DFT results

A neutral Sb-on-Cu antisite defect in Cs5CuSb2 in R-3m (supercell of 32 atoms) was studied in HSE06, where its calculated largest eigenvalue gap in the neighborhood of the Fermi level equals 1.238 eV and its calculated highest occupied to lowest unoccupied eigenvalue gap equals 1.238 eV.